Simulation summary

- the reaction CH3CH2I* → CH2CH2I* + H* on Ru(0001) precovered with 2.9 CH2CHCH2 per nm², 1.02 nm² cell: rev-vdW-DF2 (remark: not checked against measurements; an adsorbed state may be short-lived) reaction energy for separately adsorbed reactants and products 0.33 eV